First-principles data

At the LDA level, a (0001) film of Si3N4 (about 7 Å thick, with As for the outermost N) shows an EA of 4.35 eV.